Calculated properties

1. monoclinic CsRbHgBr$_{4}$ in P2$_{1}$/m, No. 11: r2SCAN+rVV10 electric field gradient V$_{zz}$ at Cs -2.88 ×10²¹ V/m², Cs-site field-gradient asymmetry parameter 0.93, unsigned quadrupole coupling constant (QCC) of Cs 0.238 MHz, frequency of the uppermost Cs NQR line 0.046 MHz, electric field gradient V$_{zz}$ at Rb -2.97 ×10²¹ V/m², Rb-site field-gradient asymmetry parameter 0.42
2. triclinic Hf$_{15}$SiO$_{32}$ in P1, No. 1: r2SCAN electric field gradient V$_{zz}$ at Si 2.42 ×10²¹ V/m², Si-site field-gradient asymmetry parameter 0.76
3. Rb2NaVSe4 in Fddd: r2SCAN+rVV10 electric field gradient V$_{zz}$ at Rb 3.01 ×10²¹ V/m², Rb-site field-gradient asymmetry parameter 0.58, unsigned quadrupole coupling constant (QCC) of Rb 9.71 MHz, frequency of the uppermost Rb NQR line 5.12 MHz, electric field gradient V$_{zz}$ at Na -1.13 ×10²¹ V/m², Na-site field-gradient asymmetry parameter 0.13
4. orthorhombic TiNiCu in Pnma, No. 62: r2SCAN electric field gradient V$_{zz}$ at Ti 1.55 ×10²¹ V/m², Ti-site field-gradient asymmetry parameter 0.51, unsigned quadrupole coupling constant (QCC) of Ti 9.23 MHz, frequency of the uppermost Ti NQR line 1.92 MHz, electric field gradient V$_{zz}$ at Ni -3.31 ×10²¹ V/m², Ni-site field-gradient asymmetry parameter 0.32
5. orthorhombic Ta$_{3}$C in Pmmn, No. 59: r2SCAN electric field gradient V$_{zz}$ at C 1.64 ×10²¹ V/m², C-site field-gradient asymmetry parameter 0.58
6. LaYNiRh in Amm2: r2SCAN electric field gradient V$_{zz}$ at La -0.73 ×10²¹ V/m², La-site field-gradient asymmetry parameter 0.71, unsigned quadrupole coupling constant (QCC) of La 3.61 MHz, frequency of the uppermost La NQR line 0.733 MHz, electric field gradient V$_{zz}$ at Y -3.52 ×10²¹ V/m², Y-site field-gradient asymmetry parameter 0.60
7. orthorhombic TiPS in Immm, No. 71: r2SCAN electric field gradient V$_{zz}$ at S -0.21 ×10²¹ V/m², S-site field-gradient asymmetry parameter 0.47, unsigned quadrupole coupling constant (QCC) of S 0.346 MHz, frequency of the uppermost S NQR line 0.179 MHz
8. orthorhombic BaTm$_{2}$Te$_{4}$ in Pnma, No. 62: r2SCAN+rVV10 electric field gradient V$_{zz}$ at Ba 1.54 ×10²¹ V/m², Ba-site field-gradient asymmetry parameter 0.30, unsigned quadrupole coupling constant (QCC) of Ba 8.78 MHz, frequency of the uppermost Ba NQR line 4.46 MHz
9. monoclinic Cs$_{2}$Ag$_{2}$BaCl$_{6}$ in C2/m, No. 12: r2SCAN+rVV10 electric field gradient V$_{zz}$ at Ba -8.21 ×10²¹ V/m², Ba-site field-gradient asymmetry parameter 0.65, unsigned quadrupole coupling constant (QCC) of Ba 46.8 MHz, frequency of the uppermost Ba NQR line 25.0 MHz
10. tetragonal KScS$_{4}$ in P4/nbm, No. 125: r2SCAN electric field gradient V$_{zz}$ at K -1.75 ×10²¹ V/m², K-site field-gradient asymmetry parameter 0.00, unsigned quadrupole coupling constant (QCC) of K 2.55 MHz, frequency of the uppermost K NQR line 1.27 MHz, electric field gradient V$_{zz}$ at Sc 1.20 ×10²¹ V/m², Sc-site field-gradient asymmetry parameter 0.00
11. tetragonal KCeTiO$_{4}$ in P4/nmm, No. 129: r2SCAN+U electric field gradient V$_{zz}$ at K 1.59 ×10²¹ V/m², K-site field-gradient asymmetry parameter 0.13, unsigned quadrupole coupling constant (QCC) of K 2.32 MHz, frequency of the uppermost K NQR line 1.16 MHz, electric field gradient V$_{zz}$ at Ti 1.11 ×10²¹ V/m², Ti-site field-gradient asymmetry parameter 0.12
12. hexagonal Ti$_{4}$HgGaN$_{2}$ in P-6m2, No. 187: r2SCAN electric field gradient V$_{zz}$ at Ga -15.7 ×10²¹ V/m², Ga-site field-gradient asymmetry parameter 0.00, unsigned quadrupole coupling constant (QCC) of Ga 64.8 MHz, frequency of the uppermost Ga NQR line 32.4 MHz, electric field gradient V$_{zz}$ at N -0.05 ×10²¹ V/m², N-site field-gradient asymmetry parameter 0.00
13. tetragonal Pt$_{8}$In$_{2}$Sb in P4/mmm, No. 123: r2SCAN electric field gradient V$_{zz}$ at In -0.38 ×10²¹ V/m², In-site field-gradient asymmetry parameter 0.00, unsigned quadrupole coupling constant (QCC) of In 7.18 MHz, frequency of the uppermost In NQR line 1.20 MHz
14. cubic Ba$_{4}$MnSb$_{3}$O$_{12}$ in Im-3m, No. 229: r2SCAN+U electric field gradient V$_{zz}$ at Ba -2.06 ×10²¹ V/m², Ba-site field-gradient asymmetry parameter 0.00, unsigned quadrupole coupling constant (QCC) of Ba 11.8 MHz, frequency of the uppermost Ba NQR line 5.88 MHz, electric field gradient V$_{zz}$ at Sb -18.8 ×10²¹ V/m², Sb-site field-gradient asymmetry parameter 0.00
15. orthorhombic NbMo$_{2}$ in Fmmm, No. 69: r2SCAN electric field gradient V$_{zz}$ at Nb 3.33 ×10²¹ V/m², Nb-site field-gradient asymmetry parameter 0.20, unsigned quadrupole coupling constant (QCC) of Nb 25.8 MHz, frequency of the uppermost Nb NQR line 4.28 MHz, electric field gradient V$_{zz}$ at Mo -1.21 ×10²¹ V/m², Mo-site field-gradient asymmetry parameter 0.32
16. tetragonal Ca$_{2}$AgIn$_{7}$ in P-4m2, No. 115: r2SCAN electric field gradient V$_{zz}$ at Ca 1.01 ×10²¹ V/m², Ca-site field-gradient asymmetry parameter 0.70, unsigned quadrupole coupling constant (QCC) of Ca 0.998 MHz, frequency of the uppermost Ca NQR line 0.203 MHz, electric field gradient V$_{zz}$ at Ag -4.24 ×10²¹ V/m², Ag-site field-gradient asymmetry parameter 0.00